Formula	Space group	Case	Method	Result
ScAuCu	Cmcm, No. 63	-	PBEsol	density of states within about 0.2 eV of the Fermi energy 0.518 states/eV per atom; GH 44.85 GPa; Hill Young's modulus EH 120.2 GPa; unscreened plasma energy averaged over polarisation directions 4.522 eV; product of resistivity and electron mean free path, averaged over directions 14.02 10⁻¹⁶ Ω m²; Poisson's ratio from the Hill-averaged bulk and shear moduli 0.340
TaMo5	Cmmm	at 5 GPa	LDA	density of states within about 0.2 eV of the Fermi energy 0.510 states/eV per atom
Hf5Ga2C3	R-3m, No. 166	-	r²SCAN	density of states within about 0.2 eV of the Fermi energy 0.218 states/eV per atom
AuAsSe	Cm, No. 8	lattice parameters set to AuAsTe values	LDA	density of states within about 0.2 eV of the Fermi energy 0.307 states/eV per atom
VPdNi2Ge2	P4mm	at 10 GPa	MS-PBEl	density of states within about 0.2 eV of the Fermi energy 0.741 states/eV per atom
LaY2NC2	P-3m1, No. 164	-	r²SCAN	density of states within about 0.2 eV of the Fermi energy 1.049 states/eV per atom
Ru3Al5	I4mm, No. 107	-	rVV10	density of states within about 0.2 eV of the Fermi energy 0.350 states/eV per atom
L11 PtCu	R-3m, No. 166	biaxially strained by +3% in the (11-20) plane	LDA	density of states within about 0.2 eV of the Fermi energy 0.452 states/eV per atom; average Fermi velocity 7.236 10⁵ m/s